compound & case & functional & remark & electronic energy of the product complex relative to the separated reactants [kJ/mol] \\
\hline
the aqueous cleavage of the Si-Ge bond of SiH2(GeH3)-GeH3 (a cluster model of SiGe) by OH⁻ & 1 further explicit water, etchant at 1 mol/L, associative path & ωB97M-V/SMD//B3LYP-D4 & this method missed its lab check; with so few waters the separated reactants lie too high, so the etchant seems too reactive & -107.3 \\
the aqueous cleavage of the Si-O bond of Si(CH2OH)(OH)2-OSiH3 (a cluster model of a low-k film or a silane's monolayer) by HF with H3O⁺ & 3 further explicit waters, etchant at 1 mol/L, its parts already together, associative path & ωB97M-V/SMD//B3LYP-D4 & this method missed its lab check & -67.0 \\
NH$_{3}$-assisted hydrolysis of the Ge–Si bond in the SiGe cluster model Ge(OH)$_{3}$-SiH$_{3}$ in aqueous solution & associative pathway, 3 additional explicit waters, etchant concentration 1 mol/L & ωB97M-V/SMD//B3LYP-D4 & this method missed its lab check & -50.6 \\
Ge-Ge bond scission of the Ge model cluster Ge(OH)$_{3}$-GeH$_{3}$ by H$_{3}$O⁺-mediated acid hydrolysis in water & associative pathway, 3 additional explicit waters, etchant concentration 1 mol/L & ωB97M-V/SMD//B3LYP-D4 & this method missed its lab check; probably too high, as the hydronium must stay beside the bond & -23.2 \\